## ferroelectric orthorhombic HfO₂, In(Hf) center, charge -2, spin 1/2, about C1 symmetry, nucleus: Hf with 7 O at 2.03 to 2.29 Å, 3.67 Å from the atom with the most spin
PBEsol on HSE06 geometries results
remark: this charge is never the stable one; the electron may be partly the host's own; the isotropic part lacks core polarization
¹⁷⁷Hf isotropic hyperfine parameter a_iso: 9.61 MHz
dipolar ¹⁷⁷Hf hyperfine coupling constant T (A∥ = a_iso + 2T): -0.49 MHz